Simulation summary

At the r²SCAN+rVV10//rev-vdW-DF2 level, AlFI(ads) → AlI(ads) + F(ads) on Al-terminated D023-ZrAl3(110) (remark: the same calculation in rev-vdW-DF2 missed its lab check) shows an activation barrier from the adsorbed reactant of 0.56 eV. According to rev-vdW-DF2, CH3CH(CH3)OH* dissociation to CH3CH(CH2)OH* and H* on the Rh(111) surface at a Cp precoverage of 1.9 nm⁻² (1.57 nm² cell) (remark: this method missed its lab check on clean surfaces' barriers) has an activation barrier from the adsorbed reactant of 0.71 eV. At the optB88-vdW//rev-vdW-DF2 level, the bond-breaking step H2O* → OH* + hydrogen adatom on iridium (211) with a preadsorbed CH2CHCH2 density of 1.8 nm⁻² (1.09 nm² cell) (remark: the same calculation in rev-vdW-DF2 missed its lab check on clean surfaces' barriers) shows an activation barrier from the adsorbed reactant of 0.48 eV, a reverse activation barrier from the separately adsorbed products of 1.22 eV and an energy of the transition state less that on the clean surface, both relative to the gas of -0.01 eV. At the optB88-vdW//rev-vdW-DF2 level, the ligand dissociation step Mo(acac)2* → Mo(acac)* + acac* over Mo(111) (acac: acetylacetonate) (remark: the same calculation in rev-vdW-DF2 missed its lab check; an earlier saddle may be higher) shows an activation barrier from the adsorbed reactant of 0.21 eV.